formula	symmetry	case	method	remark	result
NaHZnSiO₄	P2₁2₁2₁	(100) in-plane biaxial strain of +2.25%, no out-of-plane cell relaxation	DFT-PBEsol	doubtful	hole mass (harmonic mean over directions) 3.156 m_e
TlY₂As₃	P6̄m2	-	DFT-PBEsol	-	volume 24.6 Å³ per atom